When ZB GaN containing 12.5% scandium (cation basis) (relaxed lattice parameters and positions (zero stress), one Ga42Sc6N48 SQS, no configurational averaging) is calculated with r2SCAN+rVV10, the volume per cation site is 23.34 Å³.
When rock-salt AlN co-doped with 16.7 at.% Zn and 8.33 at.% V (cation basis) (relaxed lattice parameters and positions (zero stress), one Al36Zn8V4N48 SQS, no configurational averaging) is calculated with r2SCAN+rVV10, the volume per cation site is 17.22 Å³.
When Ca/Zr co-doped zinc-blende GaN (25% Ca and 25% Zr, as fractions of cation sites) (relaxed lattice parameters and positions (zero stress), one Ga24Ca12Zr12N48 SQS, no configurational averaging) is calculated with r2SCAN+rVV10, the volume per cation site is 27.65 Å³.
We ran r2SCAN+rVV10 on AlN with 18.8% cation-site Si doping compensated by 6.25% cation-site vacancies in the layered-hexagonal (h-BN-type) phase, layers held planar (relaxed lattice parameters and positions (zero stress), one Al36Si9N48 SQS, no configurational averaging) and found that its volume per cation site is 18.87 Å³ and its ratio of the c to the a lattice parameter is 1.285.
We ran r2SCAN+rVV10 on antipolar orthorhombic (Pbca) Hf0.5Zr0.5O2 with Mn on 3.12% of the cation sites and compensating vacancies on 1.56% of the O sites (stress-free, one quasi-random Zr16Hf15MnO63 cell) and found that its volume per cation site is 33.32 Å³ and its total magnetization of the cell, spin only, initialized ferromagnetically is 5 μB.
When wurtzite GaN with Mg on 25% of the cation sites and Sn on 25% of the cation sites (stress-free, one quasi-random Ga24Mg12Sn12N48 cell) is calculated with r2SCAN+rVV10, the volume per cation site is 25.09 Å³, the ratio of the c to the a lattice parameter is 1.611 and the ⟨u⟩ is 0.3795.
We ran r2SCAN+rVV10 on wz-GaN:Ca,Si with 25% Ca and 25% Si as percentages of all cation sites (zero pressure, single Ga24Ca12Si12N48 SQS realization, lowest switching path found with all atoms free to move independently, 48 f.u.) and found that its saddle-point volume per cation site is 24.46 Å³, its axial ratio c/a of the saddle-point configuration is 1.585 and its calculated energy gap (at the transition state) is 1.43 eV.
When gallium-doped wurtzite Al0.83Sc0.17N (16.7% of cation sites) (zero pressure, single Al32Sc8Ga8N48 SQS realization, lowest switching path found with all atoms free to move independently, 48 f.u.) is calculated with r2SCAN+rVV10, the saddle-point volume per cation site is 22.54 Å³, the axial ratio c/a of the saddle-point configuration is 1.580 and the calculated energy gap (at the transition state) is 3.50 eV.
When wz-AlN:Sr,Ti with 12.5% Sr and 12.5% Ti as percentages of all cation sites (relaxed lattice parameters and positions (zero stress), one Al36Sr6Ti6N48 SQS, no configurational averaging) is calculated with r2SCAN+rVV10, the volume per cation site is 23.25 Å³, the ratio of the c to the a lattice parameter is 1.582 and the ⟨u⟩ is 0.3847.
When polar orthorhombic (Pca21) Hf0.5Zr0.5O2 with Ti on 6.25% of the cation sites ((001) film at 0% biaxial strain, one quasi-random Hf15Zr15Ti2O64 cell) is calculated with r2SCAN+rVV10, the volume per cation site is 33.21 Å³, the ⟨δ_polar⟩ of the anions from fluorite sites is 0.282 Å and the half the trace of the in-plane stress tensor (tensile positive) is 0.0 GPa.
We ran r2SCAN+rVV10 on wurtzite GaN with Sc on 16.7% of the cation sites ((0001) film at +2% biaxial strain, one quasi-random Ga40Sc8N48 cell, uniform polarization reversal through the layered hexagonal structure) and found that its saddle-point volume per cation site is 22.49 Å³, its axial ratio c/a of the saddle-point configuration is 1.445 and its calculated energy gap (at the transition state) is 2.16 eV.
When wz-AlN:B,Y with 12.5% B and 12.5% Y as percentages of all cation sites (zero pressure, single Al36B6Y6N48 SQS realization, lowest switching path found with all atoms free to move independently, 48 f.u.) is calculated with r2SCAN+rVV10, the saddle-point volume per cation site is 22.30 Å³, the axial ratio c/a of the saddle-point configuration is 1.641 and the calculated energy gap (at the transition state) is 3.13 eV.